{"formula": "Pt2SiGe", "sg": "No. 26", "xc": "GGA-PBE", "remark": "doubtful: it includes the strain energy of another functional's geometry", "formation energy [eV/atom]": -0.5}
{"formula": "Nb3W2Mo", "sg": "No. 156", "xc": "MACE-MPA-0 (machine-learned potential)", "formation energy [eV/atom]": -0.1}
{"formula": "ScInO3", "sg": "No. 161", "xc": "GGA-PBE", "remark": "doubtful: it includes the strain energy of another functional's geometry", "formation energy [eV/atom]": -2.5}
{"formula": "HfGa2-type TiAl2", "xc": "PET-OMat-S (machine-learned potential)", "formation energy [eV/atom]": -0.4}